Calculations on BaZn₂GaSi (I4mm, #107) with PBEsol+D3(BJ)+U yield a volume of 19.5 Å³/atom.
Calculations on Be₂SSe (I-42d, #122) (under 16 GPa pressure) with r2SCAN meta-GGA yield a change in volume of -13.02 %.
With DFT (PBEsol), we obtain for Mg₄ZnO₅ (R3m, #160) a bulk modulus of 124 GPa.
Calculations on CaGeN (P4/nmm, #129) (+1% strain applied along the [001] axis) with r2SCAN meta-GGA yield a lattice constant a of 3.637 Å, a lattice constant c of 7.241 Å, a density of 4.393 g/cm³, a mean distance to the nearest neighbour of 2.027 Å, a shortest distance from N to its first shell of neighbours of 1.840 Å and a longest distance from N to its first shell of neighbours of 1.840 Å.
Calculations on HfAuIn (F-43m, #216) ((001) in-plane biaxial strain of -1%) with HSE06 hybrid DFT yield a computed smallest direct gap of 1.127 eV.
With DFT (PBEsol), we obtain for KCuS (Cmcm, #63) a static dielectric constant of 6.0.
With r²SCAN+D3(BJ), we obtain for Al2TeS (C2/m) a density of 3.333 g/cm³, a mean distance to the nearest neighbour of 2.407 Å, a lattice constant a of 17.14 Å, a lattice constant b of 3.853 Å, a lattice constant c of 6.581 Å and a β of the conventional cell of 101.6 °.
Calculations on ZrRuAl (P-62m, #189) with WC yield a density of states within about 0.2 eV of the Fermi level of 0.750 states/eV per atom.
With r²SCAN+rVV10, we obtain for Au5Sn (R32) (at 5 GPa) a density of states within about 0.2 eV of the Fermi level of 0.250 states/eV per atom.
Calculations on NiSn₂ (Fm-3m, #225) with DFT (PBEsol) (remark: without LO-TO splitting) yield a highest zone-center phonon of 167 cm-1.
Calculations on Nb2W4Mo3 (P-3m1) with PET-OMAD-S (machine-learned potential) yield a volume of 15.9 Å³/atom.
Calculations on ScZrW₄ (F-43m, #216) with HSE06 hybrid DFT yield a bulk modulus of 214 GPa.